Formula	Symmetry	Case	Functional	Remark	Result
MgAlB4	P6/mmm, No. 191	(11-20) surface, 6.1 Å film	DFT-PBEsol	-	density of states within about 0.2 eV of the Fermi level 0.287 states/eV per atom
ordered HgSe0.75S0.25	Cm, No. 8	-	MACE-MPA-0 (machine-learned potential)	-	transverse speed of sound in a polycrystal 1.295 km/s; elastic Debye temperature 139.6 K
V2MoSi	Ama2	(110) surface, 9.6 Å film	DFT-HSE06	doubtful: it includes the strain energy of another functional's geometry	surface energy 2.99 J/m2
Y3Cu4Si4	C2/m, No. 12	Gd on the Y site (GdY) (12-fold site), 1 in 9	DFT-PBEsol	-	lattice constant a 7.660 Å; lattice constant b 13.55 Å; lattice constant c 4.100 Å; mean distance from the doped site to its 12 nearest neighbours 2.949 Å; change in volume per atom 0.203 %
La2FeAlO6	I4/m, No. 87	Zn on the Fe site (ZnFe), 1 in 4	TASK	not the ground state	net spin moment of the cell 14 μB; largest spin moment on one atom 4.193 μB
Mn3Fe4	I4mm, No. 107	(100) surface, 3.7 Å film	DFT-r2SCAN	doubtful: it includes the strain energy of another functional's geometry	surface energy 1.90 J/m2
ordered PbSe0.5Te0.5	Pmmn, No. 59	neutral Pb self-interstitial (Pb_{i}), 32-atom cell, from the pure elements	DFT-PBEsol	-	formation energy 1.97 eV
Hf3Co2Cu3	P31m, No. 157	Ir on the Co site (IrCo), 1 in 6	DFT-r2SCAN	-	lattice constant a 6.678 Å; lattice constant c 3.212 Å; mean distance from the doped site to its 9 nearest neighbours 2.677 Å; change in volume per atom 1.996 %
Mg2HfIn	P4/mmm	Ga substituting for In, 1 in 8	DFT-r2SCAN	-	density of states within about 0.4 eV of the Fermi level 0.413 states/eV per atom
Zn6S5Se	C222	Ga substituting for Zn (next to 4 S), 1 in 12	DFT-HSE06	-	calculated widest gap near the Fermi level 2.450 eV; calculated gap between filled and empty levels 0.000 eV
ZrGe2Si3N8	Imm2, No. 44	neutral N-site vacancy (VN) (next to 1 Ge, 2 Si and 1 Zr), 28-atom cell, from the pure elements	optPBE-vdW	doubtful: it includes the strain energy of another functional's geometry	formation energy 2.71 eV
Ta2Mo3CrN6	C2/m, No. 12	-	DFT-r2SCAN	-	calculated band gap 0.00 eV
Pt7Cu	Fm-3m, No. 225	Sc on the Pt site (ScPt) (next to 12 Pt), 1 in 28	DFT-PBEsol	-	substitution energy -3.51 eV
Al2Ga3N3As2	C2, No. 5	-	DFT-r2SCAN	doubtful	hole mass (harmonic mean over directions) 1.644 m_e
TiRhCoSn	F-43m, No. 216	(110) surface, 6.5 Å film	DFT-r2SCAN	not the ground state; doubtful	work function 4.42 eV
ordered Y2CoNi3Si0.5Ge3.5	I-42m, No. 121	-	PET-OMat-S (machine-learned potential)	-	volume 15.8 Å³/atom